{"compound": "molybdenum tantalum niobium carbide (MoTa₂NbC₄)", "space_group": "P4/mmm", "method": "DFT (PBEsol)", "density of states N(E) averaged over approximately EF ± 0.2 eV [states/eV per atom]": 0.377, "GH [GPa]": 211.3, "E_VRH [GPa]": 525.3, "elastic stiffness c11 [GPa]": 609.3, "elastic stiffness c12 [GPa]": 265.1, "elastic stiffness c13 [GPa]": 144.3}
{"compound": "AgIn5", "space_group": "P4/mmm", "method": "HSE06 hybrid DFT", "density of states N(E) averaged over approximately EF ± 0.2 eV [states/eV per atom]": 0.396}
{"compound": "intermetallic SrZn₂Bi₂", "space_group": "P3̄m1", "method": "r2SCAN+SOC", "density of states N(E) averaged over approximately EF ± 0.2 eV [states/eV per atom]": 0.074}
{"compound": "barium silver aluminum sulfide (BaAg₂AlS₄)", "space_group": "I222", "method": "r2SCAN meta-GGA", "density of states N(E) averaged over approximately EF ± 0.2 eV [states/eV per atom]": 0.362}
{"compound": "Zr₄GeC₂As", "space_group": "P6̄m2", "method": "r2SCAN+SOC", "density of states N(E) averaged over approximately EF ± 0.2 eV [states/eV per atom]": 0.356}
{"compound": "1T-tantalum(IV) sulfide", "system": "+1.2% uniaxial strain along [11-20]", "method": "DFT-LDA", "density of states N(E) averaged over approximately EF ± 0.2 eV [states/eV per atom]": 0.544, "average vF [10⁵ m/s]": 4.958}
{"compound": "TiMoGe₂Si₂", "space_group": "C2", "method": "DFT (PBEsol)", "density of states N(E) averaged over approximately EF ± 0.2 eV [states/eV per atom]": 0.445, "GH [GPa]": 110.1, "E_VRH [GPa]": 269.4, "free-carrier plasma energy averaged over all directions [eV]": 3.175, "ρ × λ (directional average) [10⁻¹⁶ Ω m²]": 18.65, "Poisson's ratio (Voigt–Reuss–Hill average)": 0.223}
{"compound": "Si5C3", "space_group": "R3m", "system": "-2% uniaxial strain along [0001]", "method": "DFT-LDA", "density of states N(E) averaged over approximately EF ± 0.2 eV [states/eV per atom]": 0.152}
{"compound": "intermetallic YAu₂In", "space_group": "Fm3̄m", "system": "on the lattice of ZrAu2In", "method": "HISS", "density of states N(E) averaged over approximately EF ± 0.2 eV [states/eV per atom]": 0.301}
{"compound": "zinc indium nitride (Zn₂InN)", "space_group": "P6₃/mmc", "method": "WC", "density of states N(E) averaged over approximately EF ± 0.2 eV [states/eV per atom]": 0.373}
{"compound": "intermetallic MgLaGa₂", "space_group": "P4/mmm", "method": "HSE06 hybrid DFT", "density of states N(E) averaged over approximately EF ± 0.2 eV [states/eV per atom]": 0.310, "GH [GPa]": 41.29, "E_VRH [GPa]": 99.21, "elastic stiffness c11 [GPa]": 100.7, "elastic stiffness c12 [GPa]": 17.38, "elastic stiffness c13 [GPa]": 39.23}
{"compound": "intermetallic Fe₂PtPd", "space_group": "P4/mmm", "system": "+2.4% biaxial strain in the (001) plane", "method": "HSE06 hybrid DFT", "density of states N(E) averaged over approximately EF ± 0.2 eV [states/eV per atom]": 0.355, "spin polarization near EF [%]": -55.03, "largest on-site spin moment [μ_B]": 3.553, "strain energy [meV per atom]": 3.485, "average in-plane normal stress (+ tensile, − compressive) [GPa]": 2.322}
{"compound": "intermetallic ScNbMoGa", "space_group": "P4mm", "system": "-0.5% biaxial strain in the (110) plane", "method": "optB88-vdW", "density of states N(E) averaged over approximately EF ± 0.2 eV [states/eV per atom]": 0.720, "average vF [10⁵ m/s]": 3.017, "strain energy [meV per atom]": 0.444, "average in-plane normal stress (+ tensile, − compressive) [GPa]": -0.922}
{"compound": "Sn2Se3", "space_group": "P-3m1", "method": "r2SCAN+rVV10", "density of states N(E) averaged over approximately EF ± 0.2 eV [states/eV per atom]": 0.378}
{"compound": "intermetallic Sr₂Ag₃In", "space_group": "Cm", "system": "on the lattice of Ba2Ag3In", "method": "BLYP", "density of states N(E) averaged over approximately EF ± 0.2 eV [states/eV per atom]": 0.595}
{"compound": "Sr₂N₂Cl", "space_group": "C2/c", "method": "SG4", "density of states N(E) averaged over approximately EF ± 0.2 eV [states/eV per atom]": 0.441}